Simulation summary

Crystal & Symmetry & Functional & Reflectance (450 nm) [%] & Reflectance (550 nm) [%] & Reflectance (633 nm) [%] & Reflectance (650 nm) [%] \\
\hline
SrAuZn & C2/m & r2SCAN & 63 & 58 & 54 & 54 \\